pair of neutral Fe and Te atoms in vacuum, lowest electronic state found, positive if the Te end is positive; scalar-relativistic r²SCAN; dipole moment (0.7 Å apart) -1.83 D; dipole moment (0.8 Å apart) -3.96 D; dipole moment (0.9 Å apart) -2.39 D; dipole moment (1 Å apart) -0.55 D; dipole moment (1.1 Å apart) -0.38 D; dipole moment (1.2 Å apart) -0.23 D
gaseous Ta(tBu)Cl4; PBE0-D3(BJ); dipole moment 2.76 D; HOMO energy -8.20 eV; calculated HOMO-LUMO gap 5.07 eV; zero-point energy 331.3 kJ/mol; standard entropy at 298 K 501 J/(mol K); harmonic wavenumber of the strongest infrared band 396 cm-1
pair of neutral Se and Pb atoms in vacuum, lowest electronic state found, positive if the Pb end is positive; scalar-relativistic r²SCAN; dipole moment (0.8 Å apart) -2.27 D; dipole moment (0.9 Å apart) -1.49 D; dipole moment (1 Å apart) -1.15 D; dipole moment (1.1 Å apart) -0.97 D; dipole moment (1.2 Å apart) -0.89 D; dipole moment (1.3 Å apart) -0.81 D
gaseous SiH3OC(CF3)(CHC(CF3)(O)); PBE0-D3(BJ); dipole moment 0.82 D; HOMO energy -8.46 eV; calculated HOMO-LUMO gap 5.50 eV; zero-point energy 244.7 kJ/mol; standard entropy at 298 K 498 J/(mol K)